Al15TiW8O48 [P312]
functional: HSE06 hybrid DFT
density: 6.66 g/cm³
energy above competing phases: 84 meV/atom

orthorhombic Pr2Ni10H [Cmm2], spin-unpolarized
functional: r2SCAN meta-GGA
volume: 13 Å³ per atom

monoclinic Ba5Bi2O2 [C2/m]
functional: HSE06 hybrid DFT
calculated band gap: 1.4 eV

hexagonal Hf2PbB [P63/mmc]
functional: r2SCAN meta-GGA
bulk modulus: 113 GPa

RuH [Fm-3m], (211) surface
functional: r2SCAN meta-GGA
surface energy: 1.9 J/m²

tetragonal CdSnSb2 [I-42d], (312) surface
functional: r2SCAN+rVV10
surface energy: 0.6 J/m²

Fe3Al2 [R-3m], (01-12) surface
functional: r2SCAN meta-GGA
surface energy: 1.8 J/m²

cubic Ta3W13 [Pm-3m], (110) surface, slab: large
functional: r2SCAN meta-GGA
adsorption energy of F by r2SCAN: -1.539 eV

tetragonal KMgBi [P4/nmm], (001) surface
functional: RPBE
remark: relaxed again to a volume 10% larger than its try's
adsorption energy of H by RPBE: 1.30 eV

orthorhombic Ra2Sn [Pnma]
functional: r2SCAN meta-GGA
density: 6.48 g/cm³
energy above competing phases: -54 meV/atom
cohesive energy: 2.67 eV/atom

orthorhombic Y2In [Pnma]
functional: r2SCAN meta-GGA
density: 5.61 g/cm³
energy above competing phases: 11 meV/atom
cohesive energy: 4.03 eV/atom
states at Fermi level: 0.73 per eV per atom

fcc Cu, spin-unpolarized
functional: r2SCAN meta-GGA
formation energy: 0.0 eV per atom